First-principles data

We ran r²SCAN on interstitial B in diamond cubic Si (Fd-3m) and found that its dNN(B–Si) at q = -1 is 1.95 Å.

We ran DD-RSH-CAM on interstitial B in GeSi3 (P-4m2) (an ordered alloy) (remark: the guest may have taken a host atom's site; this charge state isn't settled) and found that its dNN(B–Si) at q = +1 is 2.05 Å.